Calculated properties

Within GLLB-SC, GaAlP2 (space group P3m1) is found to have a hole mass (harmonic mean over directions) of 0.371 m_e.
RbNbO$_3$ (space group P4mm) was studied in BLYP (remark: doubtful), where its hole mass (harmonic mean over directions) equals 1.681 m_e.
H2Cd2O2BrCl (space group P3m1) (2 + 2 superlattice) was studied in DFT (PBE), where its hole mass (harmonic mean over directions) equals 0.905 m_e.
Within DFT (PBEsol), ScInN$_2$ (space group P3m1) (1 + 1 superlattice) (remark: doubtful) is found to have a hole mass (harmonic mean over directions) of 0.591 m_e.